First-principles data

| formula | symmetry | case | method | volume per atom [Å³ per atom] |
|---|---|---|---|---|
| Nb2Co2SiGe | P-4m2 | +1.2% uniaxial strain along [001] | HSE06 | 15 |